First-principles data

| compound | symmetry | system | theory | result |
|---|---|---|---|---|
| Pt3CaB | P-6m2 | neutral nitrogen interstitial, 30 atoms per supercell | DFT (r2SCAN) | average DOS within approximately ±0.4 eV of the Fermi level 0.287 states/eV per atom |
| NiCoRuV | Pmmm | - | DFT (PBEsol) | average DOS within approximately ±0.4 eV of the Fermi level 0.950 states/eV per atom; spin polarization near EF -2.01 %; isotropic shear modulus μ (Hill approximation) 138.3 GPa; isotropic Young's modulus in the Voigt–Reuss–Hill (VRH) scheme 353.3 GPa; largest on-site spin moment 0.576 μ_B; ν_VRH 0.278 |